Calculated properties

1. ZrPdSn (No. 216), biaxial ε∥ = +1%, (111) plane: SCAN0 calculated minimum direct band gap 2.355 eV, E_strain 3.469 meV atom⁻¹, mean in-plane stress σ∥ (positive = tensile) 2.600 GPa